First-principles data

- WO(OH)Cl2* on Si-terminated t-WSi2(112): optB88-vdW//rev-vdW-DF2 (remark: the same calculation in rev-vdW-DF2 missed its lab check; the surface itself rearranges) formation energy relative to W(s), HCl(g), H2O(g) and H2(g) -3.67 eV
- CH2CHCHC adsorbed on the Co/Si-terminated CoSi(100) surface: optB88-vdW//rev-vdW-DF2 (remark: the same calculation in rev-vdW-DF2 missed its lab check) formation energy referenced to gas-phase CH4 and H2 4.28 eV
- one F atom replacing one O atom in a-InGaZnO4 at a reduced density of 5.53 g/cm³, O site originally coordinated by Ga (1.91 Å) and three Zn (2.01, 2.03, 2.19 Å), EF at the CBM, referenced to ½F2 and ½O2: r2SCAN (remark: a learned potential made the glass; not checked against measurements; one site in one model) energy of formation for charge state +1 -1.28 eV
- Cu(cod) adsorbed on Al-terminated θ-CuAl2(001), cod: 1,5-cyclooctadiene: r2SCAN+rVV10//rev-vdW-DF2 (remark: the same calculation in rev-vdW-DF2 missed its lab check) E_form (ref. Cu(s), CH4(g), H2(g)) 7.97 eV
- N_O defect in a-In-Ga-Zn-O with a cation ratio of In:Ga:Zn = 5:1:3, O site originally coordinated by Ga (1.85 Å) and two Zn (1.94, 1.95 Å), EF at the CBM, referenced to ½N2 and ½O2: r2SCAN (remark: a learned potential made the glass; not checked against measurements, and a related check on crystals missed; a single hole may be bound too weakly; one site in one model) energy of formation for charge state 0 4.24 eV
- O adatom on Cu(111): optB88-vdW//rev-vdW-DF2 (remark: the same calculation in rev-vdW-DF2 missed its lab check) formation energy referenced to gas-phase H2O and H2 0.60 eV
- COH adsorbed on Al-terminated RuAl(100): optB88-vdW//rev-vdW-DF2 (remark: the same calculation in rev-vdW-DF2 missed its lab check) formation energy E_f with respect to gaseous CH4, H2O and H2 2.52 eV
- CCHCHCHCC on β-Mo2N(001) with both Mo and N atoms in the terminating layer: r2SCAN+rVV10//rev-vdW-DF2 (remark: the same calculation in rev-vdW-DF2 missed its lab check) formation energy referenced to gas-phase CH4 and H2 6.63 eV
- CH3CC adsorbed on Ni/Si-terminated NiSi(111): optB88-vdW//rev-vdW-DF2 (remark: the same calculation in rev-vdW-DF2 missed its lab check) formation energy referenced to gas-phase CH4 and H2 3.45 eV
- N_O defect in a-Ga-Zn-O (Ga/Zn = 1/2), site: O, original coordination: 2 Ga (1.83, 1.85 Å) + 1 Zn (1.99 Å), Fermi level: CBM, reference states: ½N2 and ½O2: r2SCAN (remark: a learned potential made the glass; not checked against measurements, and a related check on crystals missed; one site in one model) energy of formation for charge state +1 6.07 eV, energy of formation for charge state -1 3.53 eV
- SiH3SiH2 adsorbed on Ir(111) precovered with 11.6 F per nm², 1.03 nm² cell: RPBE//rev-vdW-DF2 (remark: the same calculation in rev-vdW-DF2 missed its lab check on clean surfaces; a bond is so stretched that an adsorbate may be little more than its pieces) formation energy referenced to gas-phase SiH4 and H2 -1.83 eV
- Cl_O defect in a-In-Ga-Zn-O with a cation ratio of In:Ga:Zn = 3:1:1, O site originally coordinated by Zn (2.07 Å) and three In (2.12, 2.16, 2.22 Å), EF at the CBM, referenced to ½Cl2 and ½O2: HISS (remark: a learned potential made the glass; not checked against measurements; one site in one model; the ion has left its site, so it's more like an interstitial near a neutral vacancy) energy of formation for charge state -1 4.41 eV